alpha-Co(0001) (P6$_{3}$/mmc) (7.9 Å film) was studied in PBEsol, where its net magnetization equals 1.7 μB per atom.
Within HSE06, CrNbO$_{4}$(1 0 0) (I$\bar{4}$m2) (7.7 Å film) is found to have a net magnetization of 0.5 μB per atom.
C$_{4}$Si$_{3}$V(11$\bar{2}$0) (P3m1) (7.8 Å film) was studied in PBE, where its net magnetization equals 0.0 μB per atom.
Within PBE, TiVO4 (I-4m2) is found to have a net magnetization of 0.2 μB per atom.